Calculated properties

Q: What does RPBE//rev-vdW-DF2 give for adsorbed I atom on the (111) surface of Ir precovered with 1.9 CF3C(O)CHC(O)CF3 per nm² (1.61 nm² cell, hfac: hexafluoroacetylacetonate) (remark: the same calculation in rev-vdW-DF2 missed its lab check on clean surfaces; the clean surface's cell may differ in width)?
A: The weakening of adsorption relative to the clean surface (positive if weaker) is 0.32 eV.

Task: estimate the optB88-vdW//rev-vdW-DF2 result for H* on Ru(0001) in the presence of 2.5 adsorbed MeCp per nm² (simulation cell of 1.59 nm² in the surface plane) (remark: the same calculation in rev-vdW-DF2 missed its lab check on clean surfaces; the clean surface's cell may differ in width).
Answer: weakening of adsorption relative to the clean surface (positive if weaker) 0.02 eV

Q: What does r2SCAN+rVV10//rev-vdW-DF2 give for Mo(CH2CHCH2)Cp(CO)2 adsorbed on Mo(110) precovered with 9.1 O per nm² (1.75 nm² cell) (remark: the same calculation in rev-vdW-DF2 missed its lab check on clean surfaces; it may split as it lands)?
A: The weakening of adsorption relative to the clean surface (positive if weaker) is 1.81 eV.

Q: What does RPBE//rev-vdW-DF2 give for N₂ on Rh(111) in the presence of preadsorbed acac (1.9 ligands/nm²) (1.57 nm² cell, acac: acetylacetonate) (remark: the same calculation in rev-vdW-DF2 missed its lab check on clean surfaces; the clean surface's cell may differ in width)?
A: The weakening of adsorption relative to the clean surface (positive if weaker) is 0.11 eV.

Q: What does rev-vdW-DF2 give for AlI3 adsorbed on Al/Sc-terminated Al3Sc(111) precovered with 8.6 Cl per nm² (1.16 nm² cell) (remark: this method missed its lab check on clean surfaces; it binds differently on the clean surface)?
A: The weakening of adsorption relative to the clean surface (positive if weaker) is 1.80 eV.